Computed values

## C$_{13}$H$_{17}$ClN$_4$O$_3$ (P-1)
HSE06 results
computed band-gap energy: 3.23 eV

## Sr6Y2Ga4O15 (C2)
HSE06 results
computed band-gap energy: 5.23 eV

## Au$_4$Ga$_3$Sn (Pmm2)
r2SCAN results
computed band-gap energy: 0.00 eV

## Sr$_4$SiP$_4$ (P-43n)
HSE06 results
computed band-gap energy: 2.00 eV

## Ba$_8$As$_5$ (C2/m)
HSE06 results
computed band-gap energy: 0.00 eV

## SrGaOsO$_6$ (P312)
HSE06 results
computed band-gap energy: 1.35 eV

## Ce$_4$HfO$_{10}$ (R-3m)
r2SCAN results
computed band-gap energy: 1.86 eV

## Ba$_2$Zn$_2$P$_3$ (C2/m)
HSE06 results
computed band-gap energy: 0.60 eV

## CaPd(CO$_3$)$_2$ (R-3)
HSE06 results
computed band-gap energy: 3.30 eV

## Hf$_2$Te$_3$ (P-1)
r²SCAN+rVV10 results
computed band-gap energy: 0.00 eV

## Ca2Fe2Co3C4 (Fmmm)
r2SCAN results
computed band-gap energy: 0.00 eV

## CaZn2F6 (P-31m)
GW (G0W0 from r²SCAN) results
computed band-gap energy: 9.30 eV